DFT results

## YSc2In3N6 (Pmm2), Cd substituting for In (site 1 of 3), 1 in 6
r²SCAN results
unit-cell edge length a: 3.302 Å
unit-cell edge length b: 4.684 Å
length of lattice vector c: 9.791 Å
average bond length at the dopant site (6 nearest neighbors): 2.374 Å
relative change in mean atomic volume: 0.331 %

## orthorhombic NiCoSi (No. 62), (110) facet, 5.9 Å film
HSE results
calculated bandgap energy: 0.00 eV

## monoclinic In9Au16Pd2 (No. 8), middle pair
r²SCAN results
N(E) within ~0.4 eV of EF: 0.311 states/eV per atom
defect pairing energy (negative when pairing is favourable): -0.066 eV

## ZrTiSe4 (P2/m), Sb substituting for Ti, 1 in 4
rVV10 results
N(E) within ~0.4 eV of EF: 0.305 states/eV per atom

## rhombohedral ThOI2 (No. 160), freestanding sheet, 2 layers
HSE06+D3(BJ) results
calculated bandgap energy: 2.47 eV

## Ta2Mn (I4/mmm), (001) surface, 14.5 Å film
HSE03 results
calculated bandgap energy: 0.00 eV

## monoclinic AlZn8Mg3 (No. 8), Al(Zn)× defect (site 2 of 4), 36-atom cell
OFR2 results
N(E) within ~0.4 eV of EF: 0.292 states/eV per atom

## Cs2N3Br (P4/mbm)
MACE-MPA-0 (machine-learned potential) results
bulk modulus B0: 13 GPa